We ran r²SCAN on ordered Zr$_{0.5}$Ti$_{0.5}$N (R$\bar{3}$m, No. 166) and found that its root-mean-square displacement of Zr along one axis at 298 K is 0.054 Å, its root-mean-square displacement of Ti along one axis at 298 K is 0.063 Å and its root-mean-square displacement of N along one axis at 298 K is 0.060 Å.
When Mg5CdO6 (C2/m) is calculated with r²SCAN, the root-mean-square displacement of Mg along one axis at 298 K is 0.068 Å, the root-mean-square displacement of Cd along one axis at 298 K is 0.062 Å and the root-mean-square displacement of O along one axis at 298 K is 0.068 Å.
When CoBr2 (P-3m1) is calculated with r2SCAN+U+rVV10, the root-mean-square displacement of Co along one axis at 298 K is 0.123 Å and the root-mean-square displacement of Br along one axis at 298 K is 0.118 Å.
When Mo$_2$O$_5$ (Pmmn, No. 59) is calculated with r2SCAN+U+rVV10, the root-mean-square displacement of Mo along one axis at 298 K is 0.062 Å and the root-mean-square displacement of O along one axis at 298 K is 0.091 Å.
We ran r²SCAN on Dy2Ru2O7 (Fd-3m) and found that its root-mean-square displacement of Dy along one axis at 298 K is 0.073 Å, its root-mean-square displacement of Ru along one axis at 298 K is 0.051 Å and its root-mean-square displacement of O along one axis at 298 K is 0.071 Å.
We ran r²SCAN on IrCo$_8$ (I4/mmm, No. 139) and found that its root-mean-square displacement of Co along one axis at 298 K is 0.067 Å and its root-mean-square displacement of Ir along one axis at 298 K is 0.060 Å.
When NbInSr$_2$O$_6$ (P2$_1$/c, No. 14) is calculated with r²SCAN, the root-mean-square displacement of Sr along one axis at 298 K is 0.087 Å, the root-mean-square displacement of In along one axis at 298 K is 0.059 Å, the root-mean-square displacement of Nb along one axis at 298 K is 0.057 Å and the root-mean-square displacement of O along one axis at 298 K is 0.090 Å.
When MgCdS2 (I-42d) is calculated with r²SCAN, the root-mean-square displacement of Mg along one axis at 298 K is 0.114 Å, the root-mean-square displacement of Cd along one axis at 298 K is 0.124 Å and the root-mean-square displacement of S along one axis at 298 K is 0.109 Å.
We ran r2SCAN+rVV10 on BiZnBa$_2$P (P2$_1$/m, No. 11) and found that its root-mean-square displacement of Ba along one axis at 298 K is 0.118 Å, its root-mean-square displacement of Zn along one axis at 298 K is 0.122 Å, its root-mean-square displacement of Bi along one axis at 298 K is 0.116 Å and its root-mean-square displacement of P along one axis at 298 K is 0.113 Å.
We ran r2SCAN+rVV10 on stibioclaudetite (SbAsO3) (P21/c) and found that its root-mean-square displacement of Sb along one axis at 298 K is 0.107 Å, its root-mean-square displacement of As along one axis at 298 K is 0.105 Å and its root-mean-square displacement of O along one axis at 298 K is 0.129 Å.
We ran r2SCAN+U on MnSrTeO$_6$ (P312, No. 149) and found that its root-mean-square displacement of Sr along one axis at 298 K is 0.086 Å, its root-mean-square displacement of Mn along one axis at 298 K is 0.066 Å, its root-mean-square displacement of Te along one axis at 298 K is 0.063 Å and its root-mean-square displacement of O along one axis at 298 K is 0.086 Å.
We ran r²SCAN on Pd$_2$NiTe$_2$ (Ibam, No. 72) and found that its root-mean-square displacement of Ni along one axis at 298 K is 0.095 Å, its root-mean-square displacement of Pd along one axis at 298 K is 0.111 Å and its root-mean-square displacement of Te along one axis at 298 K is 0.092 Å.
When IrBi2O6 (Pc) is calculated with r²SCAN, the root-mean-square displacement of Bi along one axis at 298 K is 0.082 Å, the root-mean-square displacement of Ir along one axis at 298 K is 0.058 Å and the root-mean-square displacement of O along one axis at 298 K is 0.093 Å.
When MnSrBaO$_4$ (I4mm, No. 107) is calculated with r2SCAN+U, the root-mean-square displacement of Ba along one axis at 298 K is 0.067 Å, the root-mean-square displacement of Sr along one axis at 298 K is 0.075 Å, the root-mean-square displacement of Mn along one axis at 298 K is 0.056 Å and the root-mean-square displacement of O along one axis at 298 K is 0.079 Å.
We ran r2SCAN+rVV10 on In4S3 (Pnnm) and found that its root-mean-square displacement of In along one axis at 298 K is 0.142 Å and its root-mean-square displacement of S along one axis at 298 K is 0.121 Å.
When MnBa$_3$S$_5$ (I4/mcm, No. 140) is calculated with r2SCAN+rVV10, the root-mean-square displacement of Ba along one axis at 298 K is 0.111 Å, the root-mean-square displacement of Mn along one axis at 298 K is 0.098 Å and the root-mean-square displacement of S along one axis at 298 K is 0.125 Å.
When ZnTeO$_3$ (Pbca, No. 61) is calculated with r²SCAN, the root-mean-square displacement of Zn along one axis at 298 K is 0.100 Å, the root-mean-square displacement of Te along one axis at 298 K is 0.088 Å and the root-mean-square displacement of O along one axis at 298 K is 0.111 Å.
When Rh$_4$Zr$_3$ (R$\bar{3}$, No. 148) is calculated with r²SCAN, the root-mean-square displacement of Zr along one axis at 298 K is 0.092 Å and the root-mean-square displacement of Rh along one axis at 298 K is 0.098 Å.
We ran r2SCAN+U on MnMgO$_2$ (R$\bar{3}$m, No. 166) and found that its root-mean-square displacement of Mg along one axis at 298 K is 0.068 Å, its root-mean-square displacement of Mn along one axis at 298 K is 0.071 Å and its root-mean-square displacement of O along one axis at 298 K is 0.070 Å.
When RuLa$_3$ (Pnma, No. 62) is calculated with r²SCAN, the root-mean-square displacement of La along one axis at 298 K is 0.131 Å and the root-mean-square displacement of Ru along one axis at 298 K is 0.155 Å.
We ran r²SCAN on CoLi$_2$GeS$_4$ (Pc, No. 7) and found that its root-mean-square displacement of Li along one axis at 298 K is 0.144 Å, its root-mean-square displacement of Co along one axis at 298 K is 0.104 Å, its root-mean-square displacement of Ge along one axis at 298 K is 0.096 Å and its root-mean-square displacement of S along one axis at 298 K is 0.109 Å.
When CdGdCsSe$_3$ (Cmcm, No. 63) is calculated with r2SCAN+rVV10, the root-mean-square displacement of Cs along one axis at 298 K is 0.157 Å, the root-mean-square displacement of Gd along one axis at 298 K is 0.105 Å, the root-mean-square displacement of Cd along one axis at 298 K is 0.121 Å and the root-mean-square displacement of Se along one axis at 298 K is 0.110 Å.
We ran r2SCAN+U on BaCr$_2$P$_4$O$_{14}$ (P$\bar{1}$, No. 2) and found that its root-mean-square displacement of Ba along one axis at 298 K is 0.106 Å, its root-mean-square displacement of Cr along one axis at 298 K is 0.062 Å, its root-mean-square displacement of P along one axis at 298 K is 0.065 Å and its root-mean-square displacement of O along one axis at 298 K is 0.086 Å.
When MgInCrO4 (P4122) is calculated with r2SCAN+U, the root-mean-square displacement of Mg along one axis at 298 K is 0.071 Å, the root-mean-square displacement of In along one axis at 298 K is 0.065 Å, the root-mean-square displacement of Cr along one axis at 298 K is 0.058 Å and the root-mean-square displacement of O along one axis at 298 K is 0.070 Å.
We ran r²SCAN on IrAsS (Pca2$_1$, No. 29) and found that its root-mean-square displacement of Ir along one axis at 298 K is 0.047 Å, its root-mean-square displacement of As along one axis at 298 K is 0.053 Å and its root-mean-square displacement of S along one axis at 298 K is 0.056 Å.
When rock-salt YAs is calculated with r²SCAN, the root-mean-square displacement of Y along one axis at 298 K is 0.078 Å and the root-mean-square displacement of As along one axis at 298 K is 0.076 Å.
When PbInBr3 (P21/m) is calculated with r2SCAN+rVV10, the root-mean-square displacement of Pb along one axis at 298 K is 0.165 Å, the root-mean-square displacement of In along one axis at 298 K is 0.219 Å and the root-mean-square displacement of Br along one axis at 298 K is 0.188 Å.
We ran r²SCAN on CsAc3F10 (Fm-3m) and found that its root-mean-square displacement of Cs along one axis at 298 K is 0.161 Å, its root-mean-square displacement of Ac along one axis at 298 K is 0.087 Å and its root-mean-square displacement of F along one axis at 298 K is 0.147 Å.
When CoZnTeO$_6$ (P$\bar{3}$1c, No. 163) is calculated with r2SCAN+U, the root-mean-square displacement of Zn along one axis at 298 K is 0.083 Å, the root-mean-square displacement of Co along one axis at 298 K is 0.059 Å, the root-mean-square displacement of Te along one axis at 298 K is 0.058 Å and the root-mean-square displacement of O along one axis at 298 K is 0.074 Å.
When Sr$_3$TeO$_6$ (P2$_1$/c, No. 14) is calculated with r²SCAN, the root-mean-square displacement of Sr along one axis at 298 K is 0.087 Å, the root-mean-square displacement of Te along one axis at 298 K is 0.058 Å and the root-mean-square displacement of O along one axis at 298 K is 0.101 Å.
We ran r2SCAN+rVV10 on Sn$_3$MgSe$_4$ (R$\bar{3}$m, No. 166) and found that its root-mean-square displacement of Mg along one axis at 298 K is 0.122 Å, its root-mean-square displacement of Sn along one axis at 298 K is 0.124 Å and its root-mean-square displacement of Se along one axis at 298 K is 0.106 Å.
We ran r2SCAN+rVV10 on tetradymite-type Sb$_2$Te$_2$Se and found that its root-mean-square displacement of Sb along one axis at 298 K is 0.126 Å, its root-mean-square displacement of Te along one axis at 298 K is 0.115 Å and its root-mean-square displacement of Se along one axis at 298 K is 0.108 Å.